1. HfTiSe4, 2D form: revPBE workfunction 5.27 eV
2. WO3 (space group No. 63), -2% uniaxial deformation along [100]: MACE-MPA-0 (machine-learned potential) wavenumber of the lowest-lying optical phonon at the Brillouin zone centre (negative if imaginary) -76.84 1/cm